vdW-DF-cx predicts that Se<sub>4</sub>TiZr (space group P2/m, monoclinic) (remark: doubtful: it includes the strain energy of another functional's geometry) has an energy of formation of -1.30 eV/atom.

DFT-r2SCAN gives the (010) surface of Pb<sub>3</sub>Se<sub>2</sub>Te (space group C2/c, monoclinic) (6.6 Å film) a work function of 4.54 eV.

DFT (LDA) predicts that Ga<sub>3</sub>GeTa<sub>12</sub> (space group Fm-3, cubic) (remark: doubtful: it includes the strain energy of another functional's geometry) has an energy of formation of -0.07 eV/atom.

DFT-PBE gives Ge substituting for Al (next to 6 Al, 2 Ta and 4 Ti) in TiTaAl2 (space group P2/m) (1 in 18) a substitution energy of -0.17 eV.

DFT-HSE06 predicts that HfO<sub>4</sub>Ti (space group P2<sub>1</sub>2<sub>1</sub>2, orthorhombic) has a calculated widest gap near the Fermi level of 4.246 eV and a calculated gap between filled and empty levels of 4.246 eV. As measured, HfO4Ti (orthorhombic, Pbcn) has an optical gap of 3.42 eV (film, annealed, indirect allowed transition, XPS Hf:Ti 0.38:0.62, optical absorption).

PBE0@PBE gives a neutral vacancy on the indium sublattice (4-fold site) in GaInO<sub>3</sub> (space group Cm, monoclinic) (30-atom cell) a calculated gap between filled and empty levels of 1.648 eV, a net spin moment of the cell of 3 μB and a largest spin moment on one atom of 0.469 μB.

DFT-r2SCAN gives N substituting for C (site 3 of 3) in Hf8C5 (space group R-3m) (1 in 10) a density of states within about 0.4 eV of the Fermi level of 0.348 states/eV per atom.

DFT (LDA) gives AsGa<sub>3</sub>In<sub>4</sub>P<sub>6</sub> (space group Cm, monoclinic) a calculated widest gap near the Fermi level of 0.749 eV and a calculated gap between filled and empty levels of 0.749 eV.

PET-MAD-S 1.6 (machine-learned potential) predicts that neutral interstitial carbon in N<sub>4</sub>TaW<sub>3</sub> (space group C2, monoclinic) (24-atom cell, from the pure elements) has a defect formation energy of 3.44 eV.

rev-vdW-DF2 predicts that a sheet of alpha-SnSe (space group Pnma) (3 layers) has a cleavage energy of 0.47 J/m2.

PBEsol+D3 gives a neutral In vacancy (site 1 of 2) in InAl2N3 (space group Cm) (36-atom cell) a net spin moment of the cell of 3 μB and a largest spin moment on one atom of 0.662 μB.

DFT-PBE predicts that Pd<sub>3</sub>PtSe<sub>4</sub>Te<sub>4</sub> (space group P3m1, trigonal) has a lattice constant a of 3.953 Å and a lattice constant c of 20.26 Å.

DFT-PBEsol predicts that the (001) surface of Ge-III (5.4 Å film, hydrogen-capped) has a calculated band gap of 1.74 eV.

MACE-MPA-0 (machine-learned potential) gives the (010) surface of HfPdSi (space group Pnma, orthorhombic) (9.7 Å film) a surface energy of 2.12 J/m2.

PET-OMat-S (machine-learned potential) predicts that a neutral carbon-on-silicon antisite defect in C<sub>2</sub>MoSi (space group P6<sub>3</sub>mc, hexagonal) (32-atom cell, from the pure elements) has a defect formation energy of 3.17 eV.

DFT-HSE06 gives Tl2BiSbSe4 (space group C2/m) (remark: doubtful: the step to a band edge, which was taken from another method's bands, may not hold here) a calculated band gap of 0.00 eV.

PBEsol+D3(BJ) gives the (100) surface of perovskite MgGeO3 (space group Pnma) (7.7 Å film) an ionization energy of 6.43 eV.

DFT-PBEsol predicts that wurtzite GaP has an elastic constant C44 of 42.65 GPa, a Poisson's ratio (Hill average) of 0.244, a longitudinal speed of sound in a polycrystal of 6.096 km/s, a transverse speed of sound in a polycrystal of 3.549 km/s and an elastic Debye temperature of 431.1 K. In the lab, GaP (F-43m) shows a longitudinal speed of sound of 6.32 km/s (298 K) and a transverse speed of sound of 3.75 km/s. In the lab, GaP (zincblende, F-43m) shows a Poisson's ratio of 0.307 and a Debye temperature of 450 K.

DFT-PBE predicts that Ca2ZnSn (space group Amm2) has a lattice constant a of 4.564 Å, a lattice constant b of 4.331 Å, a lattice constant c of 11.61 Å, a density of 3.825 g/cm³, a mean distance to the nearest neighbour of 3.042 Å and a shortest distance between two atoms of 2.828 Å.

r²SCAN+D3(BJ) predicts that a cadmium dopant on an indium site in Ga<sub>3</sub>InSe<sub>2</sub>Te<sub>2</sub> (space group P3m1, trigonal) (1 in 4) has a lattice constant a of 4.004 Å, a lattice constant c of 16.29 Å, a mean distance from the doped site to its 4 nearest neighbours of 2.624 Å and a change in volume per atom of -1.346 %.

DFT (LDA) predicts that AlBNSb (space group R3m) has a density of states within about 0.2 eV of the Fermi level of 0.138 states/eV per atom.

DFT-PBE gives the (100) surface of Cu<sub>2</sub>LaSi<sub>2</sub> (space group I4/mmm, tetragonal) (4.2 Å film) a surface energy of 1.37 J/m2.

HSE06@PBE gives the (11-20) surface of CdZnSe2 (space group P3m1) (4.1 Å film) an electron affinity of 3.31 eV.

DFT-PBEsol predicts that HfN<sub>8</sub>Zr<sub>5</sub> (space group R-3m, rhombohedral) has a mean electron mass of 0.24 m_e.

LAK predicts that the (001) surface of LuNbO<sub>4</sub> (space group P2<sub>1</sub>, monoclinic) (5.3 Å film) has an electron affinity of 1.42 eV.

vdW-DF gives HfSi3O8 (space group C2) an energy of formation of -2.94 eV/atom.

PBE+D3(BJ) gives a neutral Hf interstitial in Hf2SSe2Te (space group P3m1) (under +1.2% of biaxial strain in the (0001) plane (on the ordered crystal's own axes), 24-atom cell) a density of states within about 0.4 eV of the Fermi level of 0.319 states/eV per atom.

DFT-PBEsol predicts that substitutional nickel in Co (space group Fm-3m, cubic) (1 in 27) has a density of states within about 0.4 eV of the Fermi level of 1.132 states/eV per atom, a spin polarisation near the Fermi level of -62.59 %, a net spin moment of the cell of 42.88 μB and a largest spin moment on one atom of 1.633 μB.

PW91 predicts that the (100) surface of InBi (space group P4/nmm) (12.4 Å film) has a density of states within about 0.2 eV of the Fermi level of 0.567 states/eV per atom.

PBE+D3(BJ) gives a neutral native selenium interstitial in SSe<sub>7</sub>W<sub>4</sub> (space group P3m1, trigonal) (36-atom cell) a largest shift of a host atom of 1.588 Å.

DFT-PBE gives the (001) surface of rocksalt CdSe (8.6 Å film) a density of states within about 0.2 eV of the Fermi level of 0.193 states/eV per atom.

DFT (LDA) predicts that a silicon dopant on an aluminum site in AlBe<sub>2</sub>GaIr<sub>4</sub> (space group R-3m, rhombohedral) (1 in 4) (remark: doubtful: the average over energy may be far from the value at the Fermi level itself, and can even change the other way) has a density of states within about 0.4 eV of the Fermi level of 0.253 states/eV per atom.